## amorphous In-Ga mixed oxide with a molar In-to-Ga ratio of 1:5, O atom (bonded to 2 In and 1 Ga at 1.84 to 2.17 Å), defect-free, quenched sample 5
r2SCAN with semicore states results
remark: such values missed their lab check; a learned potential made the glass
¹⁷O quadrupolar coupling constant C_Q: -3.17 MHz